First-principles data

Task: estimate the DFT-HSE06 result for a Zn atom occupying a Si lattice site in alpha-quartz silicon dioxide (charge-state-specific ground-state geometry) (remark: depends on the cell's size; not checked against measurements).
Answer: pressure coefficient of the energy separation from the VBM up to the (0/-1) level -104 meV/GPa and pressure derivative of the (0/-1) level depth below the conduction-band minimum 209 meV/GPa